| formula | space group | system | theory | remark | result |
|---|---|---|---|---|---|
| Rb2MnBr4 | I4/mmm | Ba_Rb, 1 in 8 | AM05 | doubtful | net spin moment of the cell 0.026 μB; largest spin moment on one atom 4.136 μB |
| delafossite CuGaO2 | R-3m | Mo substituting for Ga, 14.3% Mo | AM05 | - | net spin moment of the cell 3 μB; largest spin moment on one atom 2.339 μB |
| Ag3PtF7 | Cm | neutral V_Ag (3-fold site), 33-atom cell | DFT (r2SCAN) | - | net spin moment of the cell 1 μB; largest spin moment on one atom 0.266 μB |
| L12-ordered Fe3Pt | - | Sb_Pt, 1 in 8 | DFT (PBEsol) | doubtful | net spin moment of the cell 61.71 μB |
| YVO4 | I4_1/amd | Ce_Y, 1 in 6 | DFT (r2SCAN) | - | net spin moment of the cell 0.928 μB; largest spin moment on one atom 0.781 μB |
| Sr4N2HBr | R-3m | O_N, 1 in 8 | r²SCAN+D4 | doubtful: the moment doesn't fit the electron count, so bands are partly filled on this k-mesh | net spin moment of the cell 0.588 μB; largest spin moment on one atom 0.022 μB |
| FeZrF6 | Fm-3m | Ti substituting for Zr, 1 in 4 | DFT (r2SCAN) | - | net spin moment of the cell 16 μB; largest spin moment on one atom 3.690 μB |
| Ni3In | P6_3/mmc | Si_Ni, 1 in 18 | DFT (PBEsol) | doubtful | net spin moment of the cell 0.000 μB |
| RaSr3S4 | Cmmm | Na_Sr (site 1 of 2), 1 in 12 | DFT (PBEsol) | doubtful: the moment doesn't fit the electron count, so bands are partly filled on this k-mesh | net spin moment of the cell 0.667 μB; largest spin moment on one atom 0.110 μB |
| M-type GdTaO4 | - | Re_Ta, 1 in 4 | DFT (PBEsol) | - | net spin moment of the cell 30 μB; largest spin moment on one atom 6.892 μB |
| Na2AuCoO4 | Amm2 | N_O (5-fold site), 1 in 16 | DFT (r2SCAN) | not the ground state | net spin moment of the cell 9 μB; largest spin moment on one atom 1.920 μB |
| Na3Ca3AlSb4 | P63mc | Lu substituting for Ca, 1 in 12 | DFT (PBEsol) | doubtful | net spin moment of the cell 0.500 μB; largest spin moment on one atom 0.075 μB |
| KCdFCl2 | P2_1/m | neutral V_K, 30-atom cell | hybrid DFT (HSE06) | - | net spin moment of the cell 1 μB |
| Sn3O4 | P2_1/c | Fe_Sn (3-fold site), 1 in 12 | r²SCAN+rVV10 | - | net spin moment of the cell 4 μB; largest spin moment on one atom 3.352 μB |
| BiSF | P63mc | neutral F vacancy, 24-atom cell | DFT (r2SCAN) | doubtful: the moment doesn't fit the electron count, so bands are partly filled on this k-mesh | net spin moment of the cell 0.889 μB; largest spin moment on one atom 0.206 μB |
| alpha-AgGaO2 | R-3m | Cr_Ga, 1 in 7 | PBEsol+U | - | net spin moment of the cell 3 μB; largest spin moment on one atom 2.917 μB |
| M'-type LuTaO4 | - | Na_Lu, 1 in 4 | vdW-DF2 | - | net spin moment of the cell 2 μB; largest spin moment on one atom 0.449 μB |
| MgZn3O4 | Pmc2_1 | N_O (site 1 of 4), 6.25% N | DFT (PBEsol) | - | net spin moment of the cell 1.001 μB; largest spin moment on one atom 0.406 μB |
| Cu2HgGeS3Se | Cm | In_Hg, 1 in 4 | hybrid DFT (HSE06) | doubtful | net spin moment of the cell 0.250 μB; largest spin moment on one atom 0.053 μB |
| GeS2 | Fdd2 | Mg_Ge (site 1 of 2), 1 in 12 | DFT (r2SCAN) | - | net spin moment of the cell 2 μB; largest spin moment on one atom 0.329 μB |
| Hf2PtS3Se3 | - | Bi_Se (site 1 of 3) in a sheet, 1 in 9 | DFT (r2SCAN) | doubtful | net spin moment of the cell 0.333 μB; largest spin moment on one atom 0.099 μB |
| MgAl2O4 spinel | Fd-3m | Lu_Mg, 1 in 8 | DFT (r2SCAN) | doubtful | net spin moment of the cell 0.149 μB; largest spin moment on one atom 0.002 μB |
| Ga8TeSe5S2 | P3m1 | neutral S_Ga (site 7 of 8), 48-atom cell | r²SCAN+D3(BJ) | - | net spin moment of the cell 0.994 μB; largest spin moment on one atom 0.221 μB |
| FeAl2 | Fddd | Mn_Fe, 1 in 16 | DFT (PBEsol) | doubtful: the cell isn't fully relaxed | net spin moment of the cell 0.778 μB; largest spin moment on one atom 0.687 μB |
| Al8PAs3Sb4 | Pm | neutral Al vacancy (site 5 of 8), 32-atom cell | DFT (PBEsol) | doubtful | net spin moment of the cell 0.903 μB |
| PtMn | P4/mmm | Al_Pt, 1 in 16 | HSE12s | - | net spin moment of the cell 0.000 μB |
| AgAlGeSe4 | I-4 | neutral Ag_Ge, 35-atom cell | DFT (PBEsol) | doubtful | net spin moment of the cell 0.416 μB; largest spin moment on one atom 0.042 μB |
| GdZnAsO | P4/nmm | neutral As-on-Gd antisite, 32-atom cell | DFT (r2SCAN) | - | net spin moment of the cell 49 μB; largest spin moment on one atom 6.927 μB |
| Ba6Ni5O15 | R32 | Ca_Ba (8-fold site), 1 in 6 | DFT (PBEsol) | - | net spin moment of the cell 2.002 μB; largest spin moment on one atom 1.498 μB |
| CsRbAg2HfSe4 | P2 | Bi_Hf, 1 in 4 | DFT (r2SCAN) | - | net spin moment of the cell 1 μB; largest spin moment on one atom 0.171 μB |
| Nb2VPd9 | P4/mmm | Mo_Nb, 1 in 4 | DFT (r2SCAN) | - | net spin moment of the cell 7.766 μB; largest spin moment on one atom 2.310 μB |
| Na3POS3 | Cmc2_1 | neutral P_i, 32-atom cell | DFT (PBEsol) | - | net spin moment of the cell 1 μB; largest spin moment on one atom 0.231 μB |